Calculated properties

Compound & Case & Functional & Remark & Enthalpy at 298 K relative to the separated reactants [kJ/mol] \\
\hline
the reactant complex of the gas-phase reaction Hf(CH3O)(MeCp)2(CH3) + C6H5OH → Hf(OC6H5)(CH3O)(MeCp)2 + CH4 & singlet; second reactant: a molecular model of a phenolic hydroxyl; surface modeled: an oxidised carbon mask, or a resist & ωB97M-V//ωB97X-D3(BJ) & not checked against measurements & -41.8 \\